DFT results

r2SCAN+rVV10 predicts that monoclinic Mg2In5Bi4 in P2/m has an interband contribution to ε2 at 0.5 eV of 104, an interband contribution to ε2 at 0.75 eV of 84, an interband contribution to ε2 at 1 eV of 76, an interband contribution to ε2 at 1.25 eV of 67, an interband contribution to ε2 at 1.5 eV of 53 and an interband contribution to ε2 at 2 eV of 34.

r2SCAN meta-GGA predicts that orthorhombic Y3Zr2Zn3 in Immm has an interband contribution to ε2 at 3 eV of 15 and an interband contribution to ε2 at 5 eV of 5.4.

r2SCAN+rVV10 predicts that anti-Th3P4-type Nd4Sb3 has an interband contribution to ε2 at 3 eV of 11 and an interband contribution to ε2 at 5 eV of 9.9.

r2SCAN meta-GGA predicts that tetragonal Sr2In7Sn in P-4m2 has an interband contribution to ε2 at 3 eV of 15 and an interband contribution to ε2 at 5 eV of 3.2.

r2SCAN meta-GGA predicts that tetragonal VSi2 in I4/mmm has an interband contribution to ε2 at 0.5 eV of 15, an interband contribution to ε2 at 0.75 eV of 21, an interband contribution to ε2 at 1 eV of 23, an interband contribution to ε2 at 1.25 eV of 16, an interband contribution to ε2 at 1.5 eV of 11 and an interband contribution to ε2 at 2 eV of 8.4.

r2SCAN meta-GGA gives Sc4NiRh in C2/c an interband contribution to ε2 at 0.5 eV of 82, an interband contribution to ε2 at 0.75 eV of 43, an interband contribution to ε2 at 1 eV of 30, an interband contribution to ε2 at 1.25 eV of 24, an interband contribution to ε2 at 1.5 eV of 20 and an interband contribution to ε2 at 2 eV of 15.

r2SCAN meta-GGA gives hexagonal Hf4InC2Bi in P-6m2 an interband contribution to ε2 at 0.5 eV of 58, an interband contribution to ε2 at 0.75 eV of 43, an interband contribution to ε2 at 1 eV of 30, an interband contribution to ε2 at 1.25 eV of 27, an interband contribution to ε2 at 1.5 eV of 20 and an interband contribution to ε2 at 2 eV of 15.

r2SCAN meta-GGA gives GdIn3 in Pm-3m an interband contribution to ε2 at 3 eV of 10 and an interband contribution to ε2 at 5 eV of 7.7.

r2SCAN meta-GGA gives cubic YNi4Al in F-43m an interband contribution to ε2 at 0.5 eV of 137, an interband contribution to ε2 at 0.75 eV of 53, an interband contribution to ε2 at 1 eV of 50, an interband contribution to ε2 at 1.25 eV of 40, an interband contribution to ε2 at 1.5 eV of 32 and an interband contribution to ε2 at 2 eV of 12.

r2SCAN+rVV10 gives monoclinic Ba3Ge2N2 in P2_1/m an interband contribution to ε2 at 0.5 eV of 1.0, an interband contribution to ε2 at 0.75 eV of 0.25, an interband contribution to ε2 at 1 eV of 1.1, an interband contribution to ε2 at 1.25 eV of 1.8, an interband contribution to ε2 at 1.5 eV of 2.3 and an interband contribution to ε2 at 2 eV of 7.2.

r2SCAN meta-GGA gives tetragonal FeRu4Ir4 in I4/mmm an interband contribution to ε2 at 0.5 eV of 238, an interband contribution to ε2 at 0.75 eV of 134, an interband contribution to ε2 at 1 eV of 96, an interband contribution to ε2 at 1.25 eV of 76, an interband contribution to ε2 at 1.5 eV of 60 and an interband contribution to ε2 at 2 eV of 44.

r2SCAN meta-GGA gives Ni3Cu2Zn2 in C2/m an interband contribution to ε2 at 3 eV of 10 and an interband contribution to ε2 at 5 eV of 8.6.

r2SCAN meta-GGA predicts that monoclinic Sc3Se2S2 in C2/m has an interband contribution to ε2 at 0.5 eV of 8.4, an interband contribution to ε2 at 0.75 eV of 5.7, an interband contribution to ε2 at 1 eV of 2.5, an interband contribution to ε2 at 1.25 eV of 1.3, an interband contribution to ε2 at 1.5 eV of 1.0 and an interband contribution to ε2 at 2 eV of 0.63.

r2SCAN+rVV10 gives monoclinic La4NSe2S in P2/m an interband contribution to ε2 at 3 eV of 2.7 and an interband contribution to ε2 at 5 eV of 5.8.

r2SCAN meta-GGA gives cubic HfTiMnRh in F-43m an interband contribution to ε2 at 3 eV of 22 and an interband contribution to ε2 at 5 eV of 18.

r2SCAN meta-GGA gives rhombohedral Mg2Pd3Al2 in R-3m an interband contribution to ε2 at 3 eV of 5.4 and an interband contribution to ε2 at 5 eV of 5.3.